α-cristobalite SiO2(101) with 4.9 single silanols per nm², etch step (*NH)SiF2(CH3) + HF(g) → *NH2 + SiF3(CH3)(g) (HF breaking the last Si-N back bond), 1.63 nm² cell
functional: RPBE//r2SCAN+rVV10
remark: not checked against measurements
adsorption energy ΔE_ads of the unreacted species (more negative = more strongly bound): -0.22 eV
reaction energy from separated reactants to separated products: -0.85 eV
reaction energy E_rxn (separated reactants to separated products, best of the sites sampled): -0.89 eV
energy of the adsorbed products relative to the separated reactants: -0.79 eV
energy required to desorb the volatile reaction product: -0.06 eV